Calculated properties

Task: estimate the rev-vdW-DF2 result for subsurface interstitial P under the Si-terminated hexagonal MoSi2(10-11) surface (1.4 P atoms/nm², most stable site up to 2.15 Å deep) (remark: a host atom moved far off its site; metastable, as a structure with a displaced host atom lies over 1 eV lower).
Answer: maximal displacement magnitude among host atoms 1.36 Å and energy penalty for host lattice deformation 3.96 eV